Calculated properties

| Crystal | Symmetry | Case | Method | Remark | Total magnetization of the cell [Bohr magnetons] | Largest local spin magnetic moment μ_spin [Bohr magnetons] |
|---|---|---|---|---|---|---|
| rhombohedral GeSi3 | R3 | neutral silicon vacancy (V_Si) (site 3 of 5), supercell of 24 atoms | GGA-PBE | doubtful: the moment doesn't fit the electron count, so bands are partly filled on this k-mesh | 0.690 | 0.144 |
| cubic PbCl2 | Fm-3m | neutral interstitial copper atom (Cu_i), supercell of 24 atoms | GGA-PBE | - | 0.999 | 0.380 |